Computed values

triclinic K₆CuSi₂O₈ (P-1) was studied in r2SCAN, where its RMS atomic displacement (Si, a axis, 298 K) equals 0.098 angstrom, its rms displacement of Si along the b axis at 298 K equals 0.097 angstrom, its rms thermal displacement of Si atoms parallel to c at 298 K equals 0.084 angstrom, its RMS atomic displacement (O, a axis, 298 K) equals 0.127 angstrom, its rms displacement of O along the b axis at 298 K equals 0.123 angstrom and its rms thermal displacement of O atoms parallel to c at 298 K equals 0.109 angstrom.
PbTi3O7 (P21/m) was studied in r2SCAN, where its Pb-projected ⟨ω_ph⟩ equals 75 1/cm, its Ti-projected ⟨ω_ph⟩ equals 306 1/cm and its O-projected ⟨ω_ph⟩ equals 416 1/cm.